* monoclinic Fe3Ni6Ge [P21/m]: DFT-r2SCAN Fe 3d electron count per atom (filled states) 6.6, Fe 3d-band center vs. E_F (occupied states) -3.24 eV, Ni 3d electron count per atom (filled states) 8.8, Ni 3d-band center vs. E_F (occupied states) -2.36 eV, Ge 4s electron count per atom (filled states) 1.5, Ge 4s-band center vs. E_F (occupied states) -9.85 eV
* tetragonal Sr2Rh4PdSn3 [P-4m2], 119Sn Mössbauer spectrum: DFT-r2SCAN average Mössbauer isomer shift (IS) referenced to CaSnO3 or SnO2 1.75 mm/s